Simulation summary

When substitutional Sb on the Se site in BaYAgS<sub>2</sub>Se (Cmcm, no. 63) (1-in-6 replacement) is calculated with BLYP (remark: doubtful: the moment doesn't fit the electron count, so bands are partly filled on this k-mesh), the M<sub>tot</sub> per cell is 0.750 Bohr magnetons and the largest on-site spin moment is 0.145 Bohr magnetons.
We ran HISS on a slab model of the (101) surface of Ag<sub>6</sub>Al (~9 Å slab cut parallel to the {771} planes of the cubic parent structure) and found that its theoretical energy gap is 0.00 eV.
When RbHgF<sub>2</sub>Br (P2<sub>1</sub>/m, no. 11) is calculated with DFT-r2SCAN, the electron band mass is 0.63 mₑ.
We ran DFT-HSE06 on Pd<sub>16</sub>Al<sub>15</sub>Ir (R3, no. 146) and found that its density of states N(E) averaged over approximately E<sub>F</sub> ± 0.4 eV is 0.314 states/eV per atom.
We ran MACE-MPA-0 (machine-learned potential) on Ta2Pd (Fmmm) and found that its VRH shear modulus G is 57.12 GPa, its VRH Young's modulus is 155.9 GPa, its VRH Poisson's ratio is 0.365, its longitudinal wave speed c<sub>L</sub> in a polycrystal is 4.211 km s⁻¹, its isotropic aggregate V<sub>S</sub> is 1.943 km s⁻¹ and its Debye temperature from elastic constants is 252.8 K.
When a (110)-oriented surface of chalcopyrite LiAlTe<sub>2</sub> (6.7 Å thick film) is calculated with DFT (LDA), the CBM depth below vacuum is 3.95 eV.
We ran DFT-HSE06 on substitutional Cd on the Ga site in In<sub>2</sub>GaSb<sub>3</sub> (C2/m, no. 12) (1-in-4 replacement) and found that its density of states N(E) averaged over approximately E<sub>F</sub> ± 0.4 eV is 0.305 states/eV per atom.
When a neutral Nb-on-Ti antisite defect (next to 6 Al, 2 Nb and 6 Ti) in Ti<sub>3</sub>Nb<sub>2</sub>Al<sub>2</sub> (R-3m, no. 166) (vs. pure elements, 28 atoms/cell) is calculated with DFT-PBEsol, the defect formation enthalpy ΔH<sub>f</sub> is 0.23 eV.
When neutral interstitial Ge in Y<sub>8</sub>Ge<sub>3</sub>PS<sub>4</sub> (R-3m, no. 166) (32-atom supercell) is calculated with TM, the density of states N(E) averaged over approximately E<sub>F</sub> ± 0.4 eV is 0.255 states/eV per atom.
We ran AM05 on a slab model of the (101) surface of Fe<sub>4</sub>CoSi (thickness t ≈ 11 Å (ordered-cell indices)) and found that its work function is 3.79 eV.
When ordered AlP<sub>0.25</sub>As<sub>0.75</sub> (P3m1, no. 156) is calculated with WC, the electron band mass is 0.35 mₑ.
We ran DFT-HSE06 on a (10-11)-oriented surface of Ti<sub>6</sub>Ni<sub>7</sub> (R-3m, no. 166) (12.1 Å thick film) and found that its density of states N(E) averaged over approximately E<sub>F</sub> ± 0.2 eV is 0.736 states/eV per atom.
We ran HISS on a (110)-oriented surface of MgAl<sub>2</sub>GeO<sub>6</sub> (C2/c, no. 15) (12.5 Å thick film) and found that its theoretical energy gap is 4.54 eV.
When a (100)-oriented surface of YNi<sub>2</sub>SiP (I4mm, no. 107) (7.7 Å thick film) is calculated with DFT-r2SCAN, the theoretical energy gap is 0.00 eV.
When the (100) surface of CaMnSb2 (P4/nmm) (6.4 Å film) is calculated with CHGNet 0.3.0 (machine-learned potential) (remark: not the ground state), the γ<sub>surf</sub> is 0.54 J/m2.
We ran DFT-PBEsol on the (11-20) surface of Mg4IrPdIn2 (P-6m2) (11.5 Å film) and found that its density of states N(E) averaged over approximately E<sub>F</sub> ± 0.2 eV is 0.572 states/eV per atom.
We ran HISS on a neutral Y vacancy (next to 4 Mg and 8 Y) in CaMgY<sub>2</sub> (P4mm, no. 99) (32-atom supercell) and found that its density of states N(E) averaged over approximately E<sub>F</sub> ± 0.4 eV is 1.045 states/eV per atom.
When a (001)-oriented surface of WVO<sub>4</sub> (P-42<sub>1</sub>m, no. 113) (11.1 Å thick film) is calculated with rMS-RPBEl, the work function is 4.67 eV.
When a neutral Si vacancy (10-fold site) in Zr<sub>4</sub>NiSi<sub>4</sub> (C2/m, no. 12) (27-atom supercell) is calculated with r2SCAN+SOC (remark: doubtful: the average over energy may be far from the value at the Fermi level itself, and can even change the other way), the density of states N(E) averaged over approximately E<sub>F</sub> ± 0.4 eV is 0.506 states/eV per atom.
When substitutional Ga on the Ge site in Ba<sub>3</sub>GeO<sub>5</sub> (P-43m, no. 215) (1-in-4 replacement) is calculated with DFT-r2SCAN, the a is 5.564 Å, the average nearest-neighbor distance at the 4-coordinate dopant site is 1.860 Å and the relative variation of the volume per atom is -0.307 %.
When substitutional Fe on the In site (next to 2 P and 2 Sb) in ordered InP<sub>0.75</sub>Sb<sub>0.25</sub> (Pmm2, no. 25) (1-in-16 replacement) is calculated with DFT-HSE06, the theoretical width of the largest electronic gap close to E<sub>F</sub> is 0.370 eV, the theoretical ε(lowest unoccupied) − ε(highest occupied) is 0.370 eV, the M<sub>tot</sub> per cell is 3 Bohr magnetons and the largest on-site spin moment is 3.257 Bohr magnetons.
We ran DFT-PBEsol on Ir<sub>3</sub>S<sub>2</sub>Te<sub>4</sub> (C2/m, no. 12) and found that its volume per atom is 21.0 Å³ per atom.
We ran DFT-r2SCAN on P substituting for S in LiAgAl2S4 (I-4) (1 in 16) and found that its substitution energy is 2.63 eV.
We ran vdW-DF2 on a neutral As vacancy (site 1 of 3) in In<sub>7</sub>As<sub>5</sub>Sb<sub>2</sub> (Immm, no. 71) (28-atom supercell) and found that its density of states N(E) averaged over approximately E<sub>F</sub> ± 0.4 eV is 0.465 states/eV per atom.
We ran DFT-PBEsol on substitutional Nb on the Ge site in MnGaGe (P4/nmm, no. 129) (1-in-8 replacement) and found that its density of states N(E) averaged over approximately E<sub>F</sub> ± 0.4 eV is 0.536 states/eV per atom, its degree of spin polarisation around E<sub>F</sub> is -35.63 %, its M<sub>tot</sub> per cell is 11.51 Bohr magnetons and its largest on-site spin moment is 2.002 Bohr magnetons.
We ran DFT-r2SCAN on Ca<sub>2</sub>Pd<sub>3</sub> (Cmce, no. 64) and found that its volume per atom is 21.1 Å³ per atom.
We ran DFT-PBEsol on W2Co2Cu3Ni (Fmmm) and found that its density of states N(E) averaged over approximately E<sub>F</sub> ± 0.4 eV is 1.262 states/eV per atom, its VRH shear modulus G is 30.93 GPa, its VRH Young's modulus is 89.01 GPa, its largest normal-mode wavenumber at the simulation cell's Brillouin-zone center is 267.3 cm^-1, its VRH Poisson's ratio is 0.439 and its longitudinal wave speed c<sub>L</sub> in a polycrystal is 4.722 km s⁻¹.
We ran DFT-r2SCAN on alpha-Ta<sub>2</sub>C and found that its bulk modulus B<sub>0</sub> is 273 GPa.
We ran DFT-r2SCAN on Mo substituting for Mn in Mn3Co (P63/mmc) (1 in 18) and found that its density of states N(E) averaged over approximately E<sub>F</sub> ± 0.4 eV is 1.102 states/eV per atom.
We ran HSE12 on a nanosheet of TaMoReSe<sub>6</sub> (Cm, no. 8) (N = 3 layers) (remark: doubtful) and found that its CBM depth below vacuum is 4.04 eV.
When ScHfAu4 (C2/m) is calculated with HSE12s, the density of states N(E) averaged over approximately E<sub>F</sub> ± 0.2 eV is 0.116 states/eV per atom.
We ran DFT-HSE06 on a neutral Zn vacancy (next to 1 Se and 3 Te) in HgZn<sub>2</sub>Se<sub>2</sub>Te (P3m1, no. 156) (24-atom supercell) and found that its theoretical width of the largest electronic gap close to E<sub>F</sub> is 0.818 eV and its theoretical ε(lowest unoccupied) − ε(highest occupied) is 0.000 eV.